Simulation summary

Experimentally, TbOs2 (P63/mmc) has a saturation moment per atom of 2.43 μB (MgZn2 type, 0 K). When MgZn2-type TbOs2 is calculated with DFT-r2SCAN (remark: 4f moments left out), the total magnetic moment per atom is 0.0 Bohr magnetons per atom.

When L21 LuAu2In is calculated with DFT-r2SCAN, the total magnetic moment per atom is 0.0 Bohr magnetons per atom.